Simulation summary

Task: estimate the transition-state theory on r2SCAN+rVV10 result for a single Ta adatom at a close-packed step of Pt(100) (remark: this method missed its lab check on barriers; the adatom is metastable, as it's lower once it enters or rearranges the surface; the program warned about an electronic state).
Answer: on-terrace surface-diffusion hopping rate per path at 25 °C 9.5e-25 s⁻¹, on-terrace surface-diffusion hopping rate per path at 100 °C 2e-17 s⁻¹, on-terrace surface-diffusion hopping rate per path at 250 °C 4.6e-09 s⁻¹ and on-terrace surface-diffusion hopping rate per path at 400 °C 0.00019 s⁻¹

Q: What does transition-state theory on r2SCAN+rVV10 give for a single Ti adatom at a close-packed step of Ir(100) (remark: this method missed its lab check on barriers)?
A: The on-terrace surface-diffusion hopping rate per path at 25 °C is 0.00012 s⁻¹, the on-terrace surface-diffusion hopping rate per path at 100 °C is 0.25 s⁻¹, the on-terrace surface-diffusion hopping rate per path at 250 °C is 1500 s⁻¹ and the on-terrace surface-diffusion hopping rate per path at 400 °C is 180000 s⁻¹.

Task: estimate the transition-state theory on PBEsol result for a single Co adatom at an A step (with a square microfacet) of Pd(111) (remark: the same calculation in r2SCAN+rVV10 missed its lab check on barriers; the adatom is metastable, as it's lower once it enters or rearranges the surface).
Answer: on-terrace surface-diffusion hopping rate per path at 25 °C 1.3e+10 s⁻¹, on-terrace surface-diffusion hopping rate per path at 100 °C 3.9e+10 s⁻¹ and on-terrace surface-diffusion hopping rate per path at 250 °C 1.4e+11 s⁻¹

Q: What does transition-state theory on PBEsol with r2SCAN+rVV10's prefactor give for an individual Ti adatom at the Os(0001) B-step with triangular microfacets (remark: the same calculation in r2SCAN+rVV10 missed its lab check on barriers)?
A: The on-terrace surface-diffusion hopping rate per path at 25 °C is 240000 s⁻¹, the on-terrace surface-diffusion hopping rate per path at 100 °C is 6.6e+06 s⁻¹, the on-terrace surface-diffusion hopping rate per path at 250 °C is 2.9e+08 s⁻¹ and the on-terrace surface-diffusion hopping rate per path at 400 °C is 2.4e+09 s⁻¹.

Task: estimate the transition-state theory on r2SCAN+rVV10 with PBEsol's prefactor result for a single Cu adatom at a B step (with a triangular microfacet), with Ru in every second site of its edge, of Cu(111) (remark: this method missed its lab check on barriers; the added element's arrangement is assumed; only a scale, as the barrier is under 3 kT).
Answer: on-terrace surface-diffusion hopping rate per path at 25 °C 1.7e+11 s⁻¹, on-terrace surface-diffusion hopping rate per path at 100 °C 2.8e+11 s⁻¹, on-terrace surface-diffusion hopping rate per path at 250 °C 4.8e+11 s⁻¹ and on-terrace surface-diffusion hopping rate per path at 400 °C 6.5e+11 s⁻¹

Q: What does transition-state theory on r2SCAN+rVV10 give for a single Mn adatom at a close-packed step of Al(100) (remark: this method missed its lab check on barriers; the adatom is metastable, as it's lower once it enters or rearranges the surface)?
A: The on-terrace surface-diffusion hopping rate per path at 25 °C is 12 s⁻¹, the on-terrace surface-diffusion hopping rate per path at 100 °C is 2600 s⁻¹, the on-terrace surface-diffusion hopping rate per path at 250 °C is 1.2e+06 s⁻¹ and the on-terrace surface-diffusion hopping rate per path at 400 °C is 3.4e+07 s⁻¹.